r2SCAN+rVV10 predicts that Ir(111) on ZrSiO4(101) (remark: this method failed a lab check: a work of adhesion's change between two substrates) has a work of separation of 1.15 J/m², a work of adhesion (at most twice the metal's surface energy) of 1.15 J/m² and a contact angle of 127 degrees.
r2SCAN+rVV10 gives TlBr(100) [Pm-3m] on top of Cu2ZnSnS4(001) [I-4], lattice match 2 a work of separation of 0.494 J/m², a shortest distance across of 2.39 Å and an interface dipole of -1.36 eV.
r2SCAN+rVV10 gives ScGe(111) [Cmcm] on top of ScSi(111) [Cmcm] a work of separation of 2.73 J/m², a shortest distance across of 2.50 Å and a contact potential of 0.0499 eV.
r2SCAN+rVV10 gives Pd(111) on Hf-terminated SrHfO3(010) a spacing of 2.13 Å.
r2SCAN+rVV10 gives Fm-3m VN(100) on F-43m ScPtSb(100) a shortest distance across of 2.05 Å and an interface dipole of -0.406 eV.
r2SCAN+rVV10 predicts that BaMoO4(001) [I4_1/a] on top of BaTiO3(100) [Amm2] has a work of separation of 1.17 J/m², a shortest distance across of 2.16 Å and an interface dipole of -0.964 eV.
DFT-r2SCAN gives Al2GaInO6 (C2/c, monoclinic) a bulk modulus of 125 GPa.
r2SCAN+rVV10 with HSE06 band edges predicts that the Ca3BiN(100) [Pm-3m]/Sr4P2O(001) [I4/mmm] heterointerface has a valence offset (film less substrate) of 1.95 eV and a conduction offset (film less substrate) of 0.754 eV.
r2SCAN+rVV10 with HSE06 band edges gives the LiC(101) [Immm]/Si(111) [Fd-3m] heterointerface, lattice match 2 a valence offset (film less substrate) of -3.11 eV and a conduction offset (film less substrate) of 0.415 eV.
r2SCAN+rVV10 gives Tl2PtCl6(111) [Fm-3m] on top of Si(111) [Fd-3m] a shortest distance across of 2.10 Å.
r2SCAN+rVV10 gives a Bi2Se3/ZrSeS heterobilayer a binding energy of 13.3 meV/Å² and a spacing of 3.37 Å.
r2SCAN+rVV10 gives ThOSe(001) [P4/nmm] on top of La2O2S(01-11) [P-3m1] a work of separation of 0.614 J/m², a shortest distance across of 2.27 Å and an interface dipole of 1.39 eV.